Calculated properties

a learned potential gives As42Ge18Te40 glass a density ρ of 5.080 g/cc, a number density of 32.01 atoms/nm³ and an average number of nearest neighbors per atom of 2.844.

r2SCAN+rVV10 predicts that 73HfO2–12.4Ta2O5–14.6ZrO2 glass (mol%) (remark: a learned potential made the glass) has a density ρ of 8.608 g/cc, an elastic modulus of 140 GPa, an average coordination number of the cations of 6.33, a bond length (mean) of 2.083 Å and a formation energy relative to the pure elements of -3.55 eV/atom.

r2SCAN+rVV10 gives 50.3SnO2–16.2In2O3–29.9SiO2–3.6Al2O3 glass (mol%) (remark: a learned potential made the glass) a density ρ of 5.488 g/cc, an elastic modulus of 104 GPa, an average coordination number of the cations of 5.26, a bond length (mean) of 1.994 Å and a formation energy relative to the pure elements of -2.13 eV/atom.

r2SCAN+rVV10 predicts that amorphous Sb35Ge24Se41 (remark: a learned potential made the glass) has a density ρ of 5.241 g/cc, an elastic modulus of 28.1 GPa, an average number of nearest neighbors per atom of 2.90, a bond length (mean) of 2.611 Å and a formation energy relative to the pure elements of -0.0743 eV/atom.

r2SCAN meta-GGA predicts that glassy Fe51Co21B19Zr9 (remark: a learned potential made the glass) has a density ρ of 7.474 g/cc, an average number of nearest neighbors per atom of 12.1, a bond length (mean) of 2.527 Å and a formation energy relative to the pure elements of -0.0323 eV/atom.

r2SCAN+rVV10 gives 34.2Bi2O3–65.8PbO glass (mol%) (remark: a learned potential made the glass) a density ρ of 8.158 g/cc, an elastic modulus of 30.8 GPa, an average coordination number of the cations of 4.23, a bond length (mean) of 2.269 Å and a formation energy relative to the pure elements of -1.21 eV/atom.

r2SCAN+rVV10 predicts that Ge45Si10As8Te37 glass (remark: a learned potential made the glass) has a density ρ of 5.140 g/cc, an elastic modulus of 37.6 GPa, an average number of nearest neighbors per atom of 3.21, a bond length (mean) of 2.577 Å and a formation energy relative to the pure elements of 0.0818 eV/atom.

r2SCAN+rVV10 predicts that 75ZrO2–11.2Al2O3–8.1Nb2O5–5.6Ta2O5 glass (mol%) (remark: a learned potential made the glass) has a density ρ of 5.404 g/cc, an elastic modulus of 130 GPa, an average coordination number of the cations of 6.12, a bond length (mean) of 2.062 Å and a formation energy relative to the pure elements of -3.41 eV/atom.

r2SCAN+rVV10 gives Si0.88Zr0.12O0.38N1.08 glass (remark: a learned potential made the glass) a density ρ of 3.335 g/cc, an elastic modulus of 209 GPa, an average coordination number of the cations of 4.29, a bond length (mean) of 1.799 Å and a formation energy relative to the pure elements of -1.58 eV/atom.

r2SCAN+rVV10 gives 74.2SiO2–15.7Al2O3–10.1K2O glass (mol%) (remark: a learned potential made the glass) a density ρ of 2.353 g/cc, an elastic modulus of 58.8 GPa, an average coordination number of the cations of 4.62, a bond length (mean) of 2.014 Å and a formation energy relative to the pure elements of -2.99 eV/atom.

r2SCAN+rVV10 predicts that Sb41Ge27Se32 glass (remark: a learned potential made the glass) has a density ρ of 5.394 g/cc, an elastic modulus of 31.4 GPa, an average number of nearest neighbors per atom of 3.04, a bond length (mean) of 2.649 Å and a formation energy relative to the pure elements of -0.0182 eV/atom.

r2SCAN+rVV10 gives 58.4HfO2–33.5SiO2–8.1Ta2O5 glass (mol%) (remark: a learned potential made the glass) a density ρ of 6.744 g/cc, an elastic modulus of 99.2 GPa, an average coordination number of the cations of 5.38, a bond length (mean) of 1.969 Å and a formation energy relative to the pure elements of -3.34 eV/atom.

r2SCAN+rVV10 predicts that 64.6ZnO–11Ga2O3–11In2O3–13.4SnO2 glass (mol%) (remark: a learned potential made the glass) has a density ρ of 5.992 g/cc, an elastic modulus of 107 GPa, an average coordination number of the cations of 4.72, a bond length (mean) of 2.019 Å and a formation energy relative to the pure elements of -1.73 eV/atom.

r2SCAN+rVV10 predicts that As39Sb16Ge8Te37 glass (remark: a learned potential made the glass) has a density ρ of 5.518 g/cc, an elastic modulus of 25.4 GPa, an average number of nearest neighbors per atom of 2.78, a bond length (mean) of 2.664 Å and a formation energy relative to the pure elements of 0.0740 eV/atom.

r2SCAN+rVV10 gives Si49S51 glass (remark: a learned potential made the glass) a density ρ of 1.961 g/cc, an elastic modulus of 33.2 GPa, an average number of nearest neighbors per atom of 2.98, a bond length (mean) of 2.211 Å and a formation energy relative to the pure elements of -0.406 eV/atom.

r2SCAN meta-GGA gives glassy Mo51Co49 (remark: a learned potential made the glass) a density ρ of 9.688 g/cc, an average number of nearest neighbors per atom of 12.7, a bond length (mean) of 2.686 Å and a formation energy relative to the pure elements of 0.265 eV/atom.